r2SCAN meta-GGA gives TaAl3 (tantalum trialuminide) (space group I4/mmm) (tI8 D0₂₂, stretched along [101] under uniaxial stress) a lateral strain normal to both the tensile axis and [010] at 15% elongation of -0.7 %, a lateral strain normal to both the tensile axis and [010] at 17.5% elongation of -0.3 % and a lateral strain normal to both the tensile axis and [010] at 20% elongation of 0.5 %.

r2SCAN on HSE06 geometries gives the complex formed by a Ca dopant on an Al site and a Zr dopant on an Al site (Ca_Al–Zr_Al) in AlN (aluminum nitride) (charge +1, spin 1/2, about C1 symmetry, nucleus: Ca with 5 N at 2.16 to 2.76 Å, part of the defect, 2.19 Å from the atom with the most spin) (remark: the sign means little, as η is near 1) a C_Q(⁴³Ca) of 2.72 MHz.

r2SCAN meta-GGA predicts that an extra Ni atom in low-density amorphous SiO2 (net charge +2, mean of per-cell minimum-energy sites) (remark: the glass is a bond-switching model) has a Bader charge of Ni of 1.36 e and a spin moment of the whole cell (N↑ − N↓) of 2 Bohr magnetons.

transition-state theory on rev-vdW-DF2//r2SCAN+rVV10 predicts that the reaction SiCl3* → SiCl2* + Cl* (further dissociation; following Si2Cl6 → SiCl3* + SiCl3*; the grafted Si is bonded to one O of the surface; SiCl3 = trichlorosilyl) on bare wz-ZnO(10-10) surface (1.34 nm² simulation cell) (remark: not checked against measurements) has a lg(k/s⁻¹) at 100 °C of 7.1, a lg(k/s⁻¹) at 200 °C of 8.2, a lg(k/s⁻¹) at 300 °C of 9.0 and a lg(k/s⁻¹) at 400 °C of 9.5.

r2SCAN molecular dynamics gives one impact of a neutral 50 eV Ar atom on mixed H/Cl-terminated Si(111) obtained by exchanging 5.2 H per nm² for Cl on the fully H-capped top Si atoms (incidence along the surface normal, impact parameter 1.16 Å with respect to Cl at height 2.0 Å and 1.16 Å with respect to Si at depth 0.1 Å, surface temperature 0 K, depth counted downward from the top host atom) (remark: the slab is thin for this impact; one trajectory, not a mean) a projectile depth d(t = 23.3 fs) of -2.30 Å, a projectile depth d(t = 28.7 fs) of -1.75 Å, a projectile depth d(t = 77.5 fs) of -0.02 Å, a projectile depth d(t = 195.4 fs) of -1.33 Å, a projectile depth d(t = 332.3 fs) of -4.72 Å and a projectile depth d(t = 443.6 fs) of -7.97 Å.

HISS gives a Hf dopant on an Y site (Hf_Y) in cubic yttrium oxide (space group Ia-3) (Y sublattice position coordinated by 6 O atoms, mean separation 2.28 Å, total spin magnetization 0 μB (charge state +1), 1 μB (charge state 0), metastable state of the +1 defect) (remark: from an extrapolated curve; such barriers missed their lab check, and real ones can be far lower) a classical electron trapping barrier from configuration-coordinate potential energy curves, defect charge +1 before capture of 0.12 eV and a Marcus barrier for electron capture in charge state +1 of 0.12 eV.

ωB97M-V/SMD//B3LYP-D4 gives the second intermediate in the aqueous cleavage of the In-O bond of In(OH)2(H2O)-OSi(OH)3 (a cluster model of a silicate of In) by HCl (3 further explicit waters, etchant at 1 mol/L, its parts already together, a path on which the metal first binds the new group; at this point: with the bond whole and a new group other than water on the metal) a Wiberg index of the scissile In–O bond to the leaving group of 0.23, an IAO atomic charge at the In centre of 1.45 e, an IAO charge on the leaving O of -0.88 e and a new-bond In–Cl Wiberg index of 0.64.

PBEsol on r2SCAN geometries gives a Sb dopant on a Ta site (Sb_Ta) in TaN (tantalum nitride) (space group P-6m2) (chemical potentials bounded by the elemental phases or spontaneous vacancy formation, competing compounds not considered) (remark: not checked against measurements) a solution energy of Sb under Ta-rich conditions, relative to bulk Sb of 5.58 eV and a solution energy of Sb under N-rich conditions, relative to bulk Sb of 2.91 eV.